Calculated properties

α-cristobalite SiO$_2$(101) with a single-silanol density of 4.9 nm⁻², reaction O-H* + TiI4 → O-TiI3* + HI (first ligand exchange), 1.63 nm² surface cell by r2SCAN+rVV10 → length of the new Ti-O bond in the product 1.77 Å
monoclinic hafnia, Zr substitutional on Hf (ZrHf) by r²SCAN (remark: the spin is unsure) → unpaired electrons (charge 0) 0.0, unpaired electrons (charge -1) 1, unpaired electrons (charge -2) 0.0, local moment on the Zr atom (charge -1, in its PAW sphere) 0.39 μB
the gas-phase dissociative ionization e⁻ + Hf(NMe2)2(NEtMe) → Hf(NMe2)(NEtMe)⁺ (rearranged) + NMe2 + 2 e⁻ by PBE0-D3(BJ)//ωB97X-D3(BJ) (remark: not checked against measurements) → thermochemical threshold energy at 0 K 9.16 eV
amorphous In-Ga-Zn-O (In:Ga:Zn = 2:1:1), Zn atom (bonded to 5 O; 3.57 Å from the defect) at interstitial H (charge -1; as H on metal; nearest metals In at 1.8 Å, In at 2.3 Å, Zn at 2.4 Å, Zn at 3.0 Å and Zn at 3.1 Å) by r²SCAN (remark: such values missed their lab check; a learned potential made the glass; usually not the lowest form at this charge) → quadrupole coupling C_Q of ⁶⁷Zn -25.7 MHz, field-gradient asymmetry η 0.32
amorphous InGaZnO$_4$ with a low mass density of 4.75 g cm⁻³, Ga atom (bonded to 4 O; 3.37 Å from the defect) at interstitial H (charge -1; as H on metal; nearest metals In at 1.9 Å, Zn at 1.9 Å, In at 2.3 Å, Ga at 3.1 Å and In at 3.3 Å) by r²SCAN (remark: not checked against measurements; a learned potential made the glass; usually not the lowest form at this charge; includes a lasting rearrangement of the glass; without the cell's charged background, about 0.2 eV higher per unit of positive charge; with the core hole its sign may differ) → initial-state Ga 1s binding-energy shift (relative to its element's mean in the defect-free film) 0.17 eV, initial-state Ga 1s binding-energy shift (relative to the same atom without the defect) 0.04 eV
dissociative ionization of gas-phase CoOCl by electron impact to give CoCl⁺ + O + 2e⁻ by B2GP-PLYP-D3(BJ)//ωB97X-D3(BJ) (remark: not checked against measurements) → thermochemical threshold energy at 0 K 13.09 eV
MoO$_2$Cl$_2$* + H* → MoO$_2$Cl* + HCl* step on the (321) surface of Mo by r2SCAN+rVV10//rev-vdW-DF2 (remark: the same calculation in rev-vdW-DF2 missed its lab check; probably too high; only an estimate, as no saddle converged) → activation barrier from the separately adsorbed reactants 2.81 eV
La3Se4 (space group I-43d), r2SCAN structure by LAK (remark: without dispersion, so weakly bound layers or chains may lie too far apart) → ballistic conductance per area (across the (001) plane) 0.280 ×10¹⁵ S/m², ballistic conductance per area (across the (110) plane) 0.286 ×10¹⁵ S/m², ballistic conductance per area (across the (111) plane) 0.300 ×10¹⁵ S/m²
an O vacancy near the interface of amorphous Al2O3 on amorphous In3GaZn2O8, 6.7 Å into the amorphous In3GaZn2O8 from interface 2, total charge +2, reaction: H in the O vacancy + H on a nearby anion → the vacancy + H2 by r²SCAN (remark: one path at one site in one model; not checked against measurements) → forward barrier 0.88 eV
the aqueous cleavage of the Si-O bond of SiF3-OSiH3 (a cluster model of SiO2) by F⁻, 3 further explicit waters, etchant at 1 mol/L, associative path by r2SCAN-D4/SMD//B3LYP-D4 (remark: this method missed its lab check) → Gibbs energy of the reactant complex relative to the separated reactants (25 °C) 43.3 kJ/mol, Gibbs energy of the first intermediate relative to the separated reactants (adduct, 25 °C) -31.2 kJ/mol, Gibbs energy of the second transition state relative to the separated reactants (Si-O forms, 25 °C) -14.6 kJ/mol, Gibbs energy of the second intermediate relative to the separated reactants (adduct, 25 °C) -32.5 kJ/mol, Gibbs energy of the third transition state relative to the separated reactants (3 H transfers, 25 °C) -6.0 kJ/mol, Gibbs energy of the third intermediate relative to the separated reactants (adduct, 25 °C) -10.8 kJ/mol
the gas-phase reaction WO(OiPr)4 → WO(OiPr)3 + OiPr by PBE0-D3(BJ) (remark: not checked against measurements) → bond dissociation enthalpy at 298 K 361.2 kJ/mol, reaction entropy at 298 K and 1 bar 214 J/(mol K)
the third transition state in the aqueous oxidation of the Si-Si bond of SiH2(OH)-Si(SiH3)(GeH3)2 (a cluster model of SiGe) by H2O2, 3 further explicit waters, etchant at 1 mol/L, multistep oxidation; at this point: Si-O forms, Si-Si breaks, O-O breaks and H transfer by ωB97M-V/SMD//B3LYP-D4 → Si-Si Wiberg bond order (bond to the leaving group) 0.69, intrinsic atomic orbital charge on the central Si 1.01 e, intrinsic atomic orbital charge on the leaving Si -0.12 e
BH$_2$N(C(CH$_3$)(NCH$_3$))(CH$_3$)* → BHN(C(CH$_3$)(NCH$_3$))(CH$_3$)* + H* on the Ru(10$\bar{1}$5) surface by harmonic transition-state theory on RPBE//rev-vdW-DF2 → log10 of the forward rate constant in s⁻¹ (200 °C) 12.2, log10 of the forward rate constant in s⁻¹ (300 °C) 12.4, log10 of the forward rate constant in s⁻¹ (400 °C) 12.5, log10 of the reaction probability per collision from the gas (300 °C) 0.0
an isolated pair of neutral Tc and Ta atoms, lowest electronic state found, relative to the separate atoms by scalar-relativistic r2SCAN (remark: not checked against measurements; r2SCAN's free Tc atom has a configuration that isn't the lowest in CCSD(T); lacks spin-orbit coupling, which matters here) → interaction energy (1.1 Å apart) 123.2 eV, interaction energy (1.2 Å apart) 71.33 eV, interaction energy (1.3 Å apart) 39.67 eV, interaction energy (1.4 Å apart) 20.29 eV, interaction energy (1.5 Å apart) 8.562 eV, interaction energy (1.6 Å apart) 1.656 eV
Co(0001) (clean surface), reaction Mo(C6H6)2 → Mo(C6H6)* + C6H6*, cell footprint 0.84 nm², gas pressure set to 10 Pa by transition-state theory on r2SCAN+rVV10 (remark: this method missed its lab check on sticking probabilities; a higher saddle may lie on the way; a structure isn't fully relaxed; crowded by its periodic images; the adsorbed molecule has a nearly broken bond; the saddle covers only part of the step; with estimated vibrations) → log10 of the net rate per site in s⁻¹, ignoring competing reactions (150 °C) 3.6, log10 of the net rate per site in s⁻¹, ignoring competing reactions (250 °C) 4.1, log10 of the net rate per site in s⁻¹, ignoring competing reactions (350 °C) 4.1, log10 of the net rate per site in s⁻¹, ignoring competing reactions (450 °C) 4.0
H-transfer step from adsorbed N(CH$_3$)$_3$ to the W(110) surface, N(CH$_3$)$_3$* → CH$_3$N(CH$_2$)CH$_3$* + H* by r2SCAN+rVV10//rev-vdW-DF2 (remark: the same calculation in rev-vdW-DF2 missed its lab check) → activation barrier from the adsorbed reactant 0.55 eV, energy of the transition state relative to the gas-phase reactant -0.87 eV
chd adsorbed on Ru/Si-terminated CsCl-type RuSi(110), chd: 1,3-cyclohexadiene by rev-vdW-DF2 → shortest bond from adsorbate C to surface Ru 2.30 Å, longest C-C bond length within the adsorbate 1.55 Å
an isolated pair of neutral V and Ru atoms, lowest electronic state found, spin-unrestricted by scalar-relativistic r2SCAN → net number of unpaired spins (0.25 Å apart) 1, net number of unpaired spins (0.3 Å apart) 1, net number of unpaired spins (0.35 Å apart) 1, net number of unpaired spins (0.4 Å apart) 1, net number of unpaired spins (0.45 Å apart) 1, net number of unpaired spins (0.5 Å apart) 3
Ge-substituted 4H-SiC (P63mc, 6.25% of C atoms replaced, dopant density 3.0×10²¹ cm⁻³), periodic neutral impurity centers of 3m symmetry, hexagonal site with a first shell of 4 Si, pristine r2SCAN lattice vectors, non-SOC calculation by HSE06 on r2SCAN geometries (remark: not checked against measurements; another form is close in energy, and other methods may prefer it) → number of free carriers per dopant in the host's bands 0.00, calculated gap between the doped cell's filled and empty bands (at the sampled k-points) 1.085 eV
gas-phase ion-pair dissociation e⁻ + SbHF$_2$ → SbF$_2$⁺ + H⁻ + e⁻ by CCSD(T)//ωB97X-D3(BJ) (remark: not checked against measurements) → thermochemical threshold energy at 0 K 10.59 eV
SiH$_2$ adsorption complex on OH-covered amorphous Al$_2$O$_3$, with 7.2 OH groups/nm², coverage 0.90 per nm², reacted: SiOH3 (with OH from the surface, on Al) by rev-vdW-DF2//r2SCAN+rVV10 (remark: not checked against measurements; one small patch, and a learned potential made the glass; the surface is metastable, as it has a lower form; other products may be lower) → reactive adsorption energy from the gas (negative if exothermic) -2.12 eV
isolated neutral Tc–Ru diatomic system, lowest state found, referenced to the free atoms by scalar-relativistic PBE0 (remark: not checked against measurements) → interaction energy (1.3 Å apart) 34.95 eV, interaction energy (1.4 Å apart) 18.53 eV, interaction energy (1.5 Å apart) 8.654 eV, interaction energy (1.6 Å apart) 2.994 eV, interaction energy (1.8 Å apart) -1.509 eV, interaction energy (2 Å apart) -1.982 eV
monoclinic ZrO$_2$($\bar{1}$11) hydroxylated to 4.5 bridged OH groups/nm², surface O atom (bonded to H and Zr; accepting an H bond from N; 0.4 Å above the adsorbate-free surface's top heavy atom) beside intact adsorbed SiMe3(NHSiMe3), surface coverage 0.75 nm⁻² by PBEsol ΔSCF on r2SCAN+rVV10 geometries (remark: its lab check passed, but had no case like this; a bond of the surface opens) → core-level O 1s binding energy (from the vacuum level of the adsorbate-free surface, calibrated to one measured line) 535.58 eV, core-level O 1s binding-energy shift (relative to the substrate's own line) 0.75 eV
Cu2O(100) with 5.6 bridging OH per nm² (a model of copper's native oxide), reaction [C4H9S]* + Ru(tmm)(CO)3 → [C4H9S]Ru(tmm)(CO)2* + CO (Ru(tmm)(CO)3 = tricarbonyl(trimethylenemethane)ruthenium) at a full inhibitor layer of butanethiol (bound by BuSH + OH* → C4H9S* + H2O; 5.6 per nm²), less one molecule per cell,, 1.43 nm² cell, gas at 10 Pa by transition-state theory on optB88-vdW//r2SCAN+rVV10 (remark: not checked against measurements; from a constrained structure, not a true saddle; with estimated vibrations) → log10 of the rate constant of the reaction from the adsorbed state in s⁻¹ (250 °C) -30.0